According to DFT-LDA, a sheet of B2NAs (C2) (1 layer) has an electron affinity of 4.25 eV.